kesterite CZTS, Ni-for-Zn substitution, site fraction 1/4 by r2SCAN → substitution energy 1.21 eV
Hf2ZrNbN4 (Pmm2) by r2SCAN → density of states within about 0.4 eV of the Fermi level 0.317 states/eV per atom